DFT results

hybrid DFT (HSE06) predicts that Te on Si's site next to interstitial C in diamond cubic Si (space group Fd-3m) (remark: the host may rearrange around Te_Si–C_i(+1)) has a (+2/+1) CTL above the VBM of 0.37 eV and a (+2/+1) CTL below the CBM of 0.78 eV.
DD-RSH-CAM predicts that a sulfur vacancy in cubic zinc indium sulfide (remark: further charges may be stable) has a (+2/0) CTL above the VBM of 2.18 eV and a (+2/0) CTL below the CBM of 0.59 eV.